Crystal; Case; Method; Remark; Result
a-SiO2 (4.1 OH/nm²); "reaction O-H* + Zr(NMe2)4 → O-Zr(NMe2)3* + HNMe2 (Zr(NMe2)4 = tetrakis(dimethylamido)zirconium) at a full inhibitor layer of (dimethylamino)trimethylsilane (bound by SiMe3(NMe2) + H* → SiC3H9* + C2H7N; 2.8 per nm²), less one molecule per cell,, 1.45 nm² slab cell, gas phase at 10 Pa"; transition-state theory on r²SCAN+rVV10; "not checked against measurements; one patch of a glass that a learned potential made; the slab has a lower form; with estimated vibrations"; "Ea,des of the gaseous product at 250 °C (Arrhenius) 0.72 eV; base-10 logarithm of the Arrhenius A factor for release of the gaseous product from the surface, in s⁻¹, at 250 °C 17.4; log10 of the rate coefficient for desorption of the gaseous product in s⁻¹ at 250 °C 10.4"
amorphous Al2O3 with 7.2 OH per nm²; "reaction [C2H5O]* + MoOCl4 → Cl* + [C2H5O]MoOCl3 at a full inhibitor layer of ethanol (bound by EtOH + OH* → C2H5O* + H2O; 5.4 per nm²), less one molecule per cell,, 1.11 nm² cell, gas at 10 Pa"; transition-state theory on rev-vdW-DF2//r²SCAN+rVV10; "not checked against measurements; in the adsorbed product the ligand only bridges to the surface; one patch of a glass that a learned potential made; the slab has a lower form; with estimated vibrations"; "Ea,des of the gaseous product at 400 °C (Arrhenius) 0.86 eV; log10 of the rate coefficient for desorption of the gaseous product in s⁻¹ at 400 °C 12.4"
hydroxylated monoclinic ZrO2 (-111) surface with a bridging OH density of 4.5 nm⁻²; reaction OH* + BuSH → SBu* + H2O (BuSH = butanethiol), 1.33 nm² slab cell, gas phase at 10 Pa; transition-state theory on ωB97M-V//r²SCAN+rVV10; not checked against measurements; "Ea,des of the gaseous product at 250 °C (Arrhenius) 1.01 eV; log10 of the rate coefficient for desorption of the gaseous product in s⁻¹ at 250 °C 6.7"
a-HfO2 (6.7 OH/nm²); reaction O-H* + GaMe3 → O-GaMe2* + CH4 (GaMe3 = trimethylgallium), 1.19 nm² slab cell, gas phase at 10 Pa; transition-state theory on rev-vdW-DF2//r²SCAN+rVV10; "not checked against measurements; one patch of a glass that a learned potential made"; "Ea,des of the gaseous product at 250 °C (Arrhenius) 0.08 eV; log10 of the rate coefficient for desorption of the gaseous product in s⁻¹ at 250 °C 11.9"
TiN(111) with θ(O) = 1 at the next N sites and θ(H) = 1/3 on top of the O; reaction O-H* + HfCpCl3 → O-Hf(C5H5)Cl2* + HCl (HfCpCl3 = trichloro(cyclopentadienyl)hafnium), 0.93 nm² slab cell, gas phase at 10 Pa; transition-state theory on rev-vdW-DF2//r²SCAN+rVV10; "not checked against measurements; other bonds change too"; "Ea,des of the gaseous product at 250 °C (Arrhenius) 0.26 eV; log10 of the rate coefficient for desorption of the gaseous product in s⁻¹ at 250 °C 12.3"
a-Ta2O5 (4.7 OH/nm²); reaction O-H* + Hf(MeCp)2Me(OMe) → O-Hf(MeCp)2(OMe)* + CH4 (Hf(MeCp)2Me(OMe) = methoxo(methyl)bis(methylcyclopentadienyl)hafnium), 1.27 nm² slab cell, gas phase at 10 Pa; transition-state theory on r²SCAN+rVV10; "not checked against measurements; one patch of a glass that a learned potential made; the slab has a lower form"; "Ea,des of the gaseous product at 250 °C (Arrhenius) 0.11 eV; base-10 logarithm of the Arrhenius A factor for release of the gaseous product from the surface, in s⁻¹, at 250 °C 13.3; log10 of the rate coefficient for desorption of the gaseous product in s⁻¹ at 250 °C 12.2"
a-Si3N4 surface bearing 4.3 NH2 groups and 4.3 NH groups per nm²; reaction N-H* + HfCpCl3 → N-Hf(C5H5)Cl2* + HCl (HfCpCl3 = trichloro(cyclopentadienyl)hafnium), 1.16 nm² slab cell, gas phase at 10 Pa; transition-state theory on HSE06-D3(BJ)//r²SCAN+rVV10; "not checked against measurements; its edge-sharing tetrahedra may be unusually reactive; one patch of a glass that a learned potential made; the adsorbed by-product has given its proton to another atom; the slab has a lower form"; "Ea,des of the gaseous product at 250 °C (Arrhenius) 0.54 eV; log10 of the rate coefficient for desorption of the gaseous product in s⁻¹ at 250 °C 11.4"
bare molybdenum(110); "reaction C6H6N* + H2 → aniline + H* at a full inhibitor layer of aniline (bound by aniline → C6H6N* + ½ H2; 2.6 per nm²), 1.54 nm² slab cell, gas phase at 10 Pa"; transition-state theory on r²SCAN+rVV10; this method missed its lab check on layers' densities and losses; "Ea,des of the gaseous product at 250 °C (Arrhenius) 2.68 eV; base-10 logarithm of the Arrhenius A factor for release of the gaseous product from the surface, in s⁻¹, at 250 °C 19.6; log10 of the rate coefficient for desorption of the gaseous product in s⁻¹ at 250 °C -6.2"
a-TiO2 (4.1 OH/nm²); reaction O-H* + Hf(NO3)4 → O-Hf(NO3)3* + HNO3, 1.46 nm² slab cell, gas phase at 10 Pa; transition-state theory on ωB97M-V//r²SCAN+rVV10; "not checked against measurements; one patch of a glass that a learned potential made"; "Ea,des of the gaseous product at 250 °C (Arrhenius) 0.86 eV; log10 of the rate coefficient for desorption of the gaseous product in s⁻¹ at 250 °C 9.9"
amorphous Si2N2O with surface coverages of 1.7 nm⁻² for NH2, 3.4 nm⁻² for OH and 3.4 nm⁻² for NH; reaction O-H* + HfCl4 → O-HfCl3* + HCl, 1.18 nm² slab cell, gas phase at 10 Pa; transition-state theory on rev-vdW-DF2//r²SCAN+rVV10; "not checked against measurements; its edge-sharing tetrahedra may be unusually reactive; one patch of a glass that a learned potential made; the adsorbed by-product has given its proton to another atom; the slab has a lower form"; "Ea,des of the gaseous product at 250 °C (Arrhenius) 0.52 eV; log10 of the rate coefficient for desorption of the gaseous product in s⁻¹ at 250 °C 11.1"
a-InGaZnO4 (6.9 OH/nm²); "reaction [C6H6N]* + MoO2Cl2 → Cl* + [C6H6N]MoO2Cl at a full inhibitor layer of aniline (bound by aniline + OH* → C6H6N* + H2O; 4.3 per nm²), less one molecule per cell,, 1.16 nm² slab cell, gas phase at 10 Pa"; transition-state theory on optB88-vdW//r²SCAN+rVV10; "not checked against measurements; in the adsorbed product the ligand only bridges to the surface; one patch of a glass that a learned potential made; the slab has a lower form; with estimated vibrations"; "Ea,des of the gaseous product at 400 °C (Arrhenius) 1.36 eV; log10 of the rate coefficient for desorption of the gaseous product in s⁻¹ at 400 °C 7.8"
bare copper(111); "reaction C4H9S* + H2 → BuSH + H* at a full inhibitor layer of butanethiol (bound by BuSH → C4H9S* + ½ H2; 6.1 per nm²), 1.48 nm² slab cell, gas phase at 10 Pa"; transition-state theory on r²SCAN+rVV10; this method missed its lab check on layers' densities and losses; "Ea,des of the gaseous product at 250 °C (Arrhenius) 0.86 eV; base-10 logarithm of the Arrhenius A factor for release of the gaseous product from the surface, in s⁻¹, at 250 °C 17.9; log10 of the rate coefficient for desorption of the gaseous product in s⁻¹ at 250 °C 9.6"